Computed values

With r2SCAN+rVV10, we obtain for a (10-2)-oriented BiSb3S6 surface in No. 11 (remark: about 0.5 eV less on a face of like energy) an ionisation energy I at the semilocal level of 5.33 eV and an electron affinity at the semilocal level of 4.45 eV. With r2SCAN+rVV10, we obtain for a (102)-oriented ordered ZnTe0.25Se0.5S0.25 surface in No. 82 (against: TiO2) an ionisation energy I at the semilocal level of 5.80 eV and an electron affinity at the semilocal level of 3.95 eV. With r2SCAN+rVV10, we obtain for the (010) surface of Al5As3S3 in Cm (atoms: as cut) an ionisation energy I at the semilocal level of 5.16 eV and an electron affinity at the semilocal level of 3.16 eV. With r2SCAN+rVV10, we obtain for the (112) surface of In2SbP in P-4m2 an ionisation energy I at the semilocal level of 4.78 eV and an electron affinity at the semilocal level of 4.55 eV.